Computed values

a-Ga-Zn-O (cation ratio Ga:Zn = 2:1), Zn atom (neighbours O at 1.98, 1.99, 2.12, 2.12 and 2.27 Å; nearest metal Zn at 2.85 Å; 2.8 Å from the defect) at interstitial H (charge 0; as H on metal; nearest metals Zn at 1.7 Å, Ga at 1.9 Å, Ga at 2.6 Å, Zn at 2.8 Å and Ga at 3.4 Å); LAK on r2SCAN geometries (remark: a learned potential made the glass; the structure isn't a minimum in HSE06; this form is never the stable one in HSE06); net s spin on the atom (in its PAW sphere): -0.001 electrons; net p spin on the atom (in its PAW sphere): -0.001 electrons; net d spin on the atom (in its PAW sphere): 0.000 electrons